Compound; Space group; System; Method; Remark; Result
ZrPtGe2; Pmn21; +1.2% biaxial strain in the (010) plane; DFT-PBEsol; -; volume per atom 18 Å³ per atom
rhombohedral MgAl₂SnO₆; #155; -; SCAN; -; electron effective mass m* 0.36 m₀
Ti4Se4TeS3; -; sheet; hybrid DFT (HSE06); doubtful; ionization energy 5.3 eV
GeSSe; -; atomically thin sheet, in the PtSSe lattice; DFT-PBE; -; ionization energy 6.1 eV
germanium-IV; -; at 2 GPa; revPBE; -; DOS within ~0.2 eV of EF 0.177 states/eV per atom
trigonal ordered W₀.₅Mo₀.₅N; #164; [0001] axis strained uniaxially by +1%; DFT-PBEsol; -; volume per atom 10 Å³ per atom
tetragonal CoPt; #123; in the PdPt lattice; PET-OMat-S (machine-learned potential); without LO-TO splitting; top zone-centre optical mode 126 cm^-1
monoclinic LaTi₂RuO₆; #8; -; DFT-PBEsol; -; "mass per unit volume 6.080 g/cm^3; average nearest-neighbor distance 2.004 Å; length of lattice vector a 5.512 Å; unit-cell parameter b 5.457 Å; cell parameter along the c axis 7.842 Å; angle β between the conventional lattice vectors a and c 91.50 degrees"
rhombohedral Sn₂WSiO₈; #160; -; WC; -; electron effective mass m* 0.56 m₀
ScBiAl2O6; R3; -; DFT (r2SCAN); -; electron effective mass m* 0.61 m₀
tetragonal ordered Sr₀.₅Ba₀.₅TiO₃; #123; +1% (001) biaxial strain; r2SCAN+D3(BJ); -; volume per atom 12 Å³ per atom
L12 TaRh₃; #221; -; PET-OMat-S (machine-learned potential); -; E_f -0.6 eV atom⁻¹